Calculated properties

Task: estimate the DFT-r2SCAN result for monoclinic iron(III) niobate (P2/c, no. 13).
Answer: shear modulus μ 77 GPa and Young's modulus 206 GPa

Q: What does DFT-r2SCAN give for Sr3Ga(BO3)3 (R-3, no. 148)?
A: The shear modulus μ is 55 GPa and the Young's modulus is 139 GPa.

Task: estimate the DFT-r2SCAN result for Pr2Mn2Co15 (R-3m, no. 166).
Answer: shear modulus μ 53 GPa and Young's modulus 141 GPa

Task: estimate the DFT-r2SCAN result for Pd2Au3 (Cmcm, no. 63).
Answer: shear modulus μ 39 GPa and Young's modulus 108 GPa

Q: What does DFT-r2SCAN give for Mo2MnB2 (P4/mbm)?
A: The shear modulus μ is 191 GPa and the Young's modulus is 467 GPa.

Q: What does DFT-r2SCAN give for K2Hg3F8 (C2/m)?
A: The shear modulus μ is 8 GPa and the Young's modulus is 21 GPa.

Task: estimate the DFT-r2SCAN result for Hf3ZnO (Cmcm, no. 63).
Answer: shear modulus μ 88 GPa and Young's modulus 224 GPa

Task: estimate the DFT-r2SCAN result for Ca2Ir6B (Fm-3m, no. 225).
Answer: shear modulus μ 91 GPa and Young's modulus 240 GPa

Q: What does DFT-r2SCAN give for ThAlSi2 (P-3m1)?
A: The shear modulus μ is 46 GPa and the Young's modulus is 120 GPa.

Q: What does DFT-r2SCAN give for Li4MgGe (P6/mmm, no. 191)?
A: The shear modulus μ is 31 GPa and the Young's modulus is 70 GPa.

Q: What does DFT-r2SCAN give for body-centered tetragonal lithium boron nitride?
A: The shear modulus μ is 45 GPa and the Young's modulus is 113 GPa.

Task: estimate the DFT-r2SCAN result for Mn5Co6Ge (Immm, no. 71).
Answer: shear modulus μ 122 GPa and Young's modulus 305 GPa